wurtzite zinc(II) oxide (space group P6₃mc, #186), In_Zn–N_O pair, charge +1, spin 1/2, about C1 symmetry, nucleus: Zn with 3 O at 1.93 to 1.96 Å and 1 N at 2.12 Å, 2.12 Å from the atom with the most spin by r2SCAN on HSE06 geometries -> eQV_zz/h (⁶⁷Zn) 33.0 MHz, spin-up minus spin-down electron count in the atom's Voronoi cell 0.062 electrons